First-principles data

ωB97M(2) with measured sublimation enthalpies gives the reaction Ru(CH3)Cp(CO)2(g) + 1/3 CH3OH(g) + 37/6 O2(g) → Ru(s) + 19/3 CO2(g) + 2 CO(g) + 14/3 H2(g) (remark: the same calculation in ωB97M-V missed its lab check) a ΔH_rxn(298 K) of -24.51 eV.

CCSD(T) with measured sublimation enthalpies gives the reaction MoO2(acac)2(g) + 4 HCHO(g) → Mo(s) + 2 C2H2(g) + 10 CO(g) + 9 H2(g) (acac: acetylacetonate) a ΔH_rxn(298 K) of 10.25 eV.

CCSD(T) with measured sublimation enthalpies gives the reaction Rh(EtCp)(CO)2(g) + 2 N2O(g) → Rh(s) + cyclo[C(CHCH3)CHCHCHCH](g) + 2 CO2(g) + 1/2 H2(g) + 2 N2(g) a ΔH_rxn(298 K) of -5.71 eV.